DFT results

Task: estimate the r2SCAN+rVV10 result for ScNb4Te4 [#87].
Answer: volume 22.2 Å³ per atom

Q: What does r2SCAN meta-GGA give for Pd3Te2 [#155] (spin-unpolarized)?
A: The formation energy from the elements is -0.40 eV/atom.

Task: estimate the r2SCAN meta-GGA result for Zr2Ti6Tc [P-31m].
Answer: density 5.73 g/cc, formation energy with respect to competing phases 141 meV per atom, energy of cohesion 5.07 eV/atom and total density of states (TDOS) at EF 1.32 per eV per atom

Q: What does HSE06 hybrid DFT give for LiSi2BP4 [#82]?
A: The computed minimum direct band gap is 1.35 eV, the density is 2.51 g/cc and the formation energy with respect to competing phases is 137 meV per atom.

Task: estimate the r2SCAN, with a core hole result for SbBr4 [#215] (element: Sb).
Answer: mean Sb 3d5/2 core-level binding energy from core-hole calculations 528.81 eV and range of Sb 3d5/2 core-level binding energies across sites 0.00 eV

Task: estimate the r2SCAN meta-GGA result for TmGaSi [#109] (remark: 4f moments left out).
Answer: magnetic moment 0.00 μB per atom

Q: What does HSEsol give for ordered Mg0.9375Cd0.0625Te2 [#148]?
A: The magnetic moment is 0.00 μB per atom.

Task: estimate the r2SCAN meta-GGA result for the (10-10) LiCaAsO4 surface [#159] (remark: perhaps lowered by a distortion).
Answer: surface energy 1.32 J m⁻²

Task: estimate the Boltzmann equation in r2SCAN+U result for zeta-V2O5 [C2/m] (temperature: 300).
Answer: r2SCAN+U phonon thermal conductivity at 300 K in the direction of poorest heat conduction 2.64 W/m·K, mean relative phonon linewidth at 300 K (r2SCAN+U) 2.5 % and κC/(κP + κC) at T = 300 K (r2SCAN+U phonon BTE) 9.95 %

Q: What does r2SCAN meta-GGA give for the (110) Cs4SnO4 surface [#114]?
A: The ionisation energy is 3.00 eV.

Q: What does r2SCAN meta-GGA give for CsInTe2 [I-4m2]?
A: The density is 5.12 g/cc, the formation energy with respect to competing phases is 53 meV per atom and the energy of cohesion is 2.79 eV/atom.

Task: estimate the r2SCAN with independent particles and HSE06's gap, at long wavelengths result for 4H-gallium nitride.
Answer: Δn(ω→0) in the IPA 0.014 and n(0) (IPA) 2.23
As measured, GaN (wurtzite, P63mc) has a refractive index of 2.6 (at 360 nm, near band-gap wavelength).

Task: estimate the HSE06 hybrid DFT result for LiMgCdInTe4 [I-4].
Answer: computed minimum direct band gap 2.31 eV, density 4.69 g/cc and formation energy with respect to competing phases 2 meV per atom

Q: What does r2SCAN meta-GGA give for TiNb2C3 [#164]?
A: The formation energy from the elements is -0.77 eV/atom.

Task: estimate the r2SCAN meta-GGA result for Li2MgGa [#216].
Answer: volume 17.1 Å³ per atom

Q: What does r2SCAN0 give for Rb4Re2O9 [#4]?
A: The computed energy band gap is 5.05 eV.